Calculated properties

## AgBC4N4 [P-43m, #215], Cl_Ag defect, 1/4 substitution
optB88-vdW results
remark: doubtful: it includes the strain energy of another functional's geometry
substitution energy: 1.95 eV

## KTlCdSnTe4 [I222, #23], (001) surface plane, 12.7 Å thick
hybrid DFT (HSE06) results
electron affinity: 4.02 eV